Computed values

Formula	Space group	System	measured	Theory	Remark	Result
Ta8Sn	I4/mmm	(001) surface	-	r2SCAN meta-GGA	on (001), nearest to Ta	barrier to splitting adsorbed H2O in r2SCAN 0.15 eV; transition-state energy for splitting H2O in r2SCAN -0.807 eV
orthorhombic Ti2ZnAl3(151) slab	Cmmm	-	-	r2SCAN meta-GGA	-	surface energy 1.86 J/m2
rhombohedral Na3CuF6(21-34) slab	R-3	-	-	r2SCAN+U+rVV10	-	surface energy 0.69 J/m2
triclinic LiMoS2	P-1	-	-	r2SCAN+rVV10	-	bulk modulus 91 GPa
orthorhombic Sr2Au3Ga2	Cmcm	-	-	r2SCAN meta-GGA	-	volume 23.3 Å³/atom
triclinic AgFeV2O7	P-1	-	-	r2SCAN+U	-	formation energy -1.93 eV/atom
hexagonal K2GeF6(0001) slab	P6_3mc	-	-	r2SCAN meta-GGA	-	surface energy 0.17 J/m2
tellurobismuthite (Bi2Te3)	-	-	density = 7.862 g/cm³ (tellurobismuthite, Bi2Te2S type, 298 K, X-ray diffraction)	vdW-DF-cx	-	density 7.84 g/cm³; energy above competing phases -54 meV/atom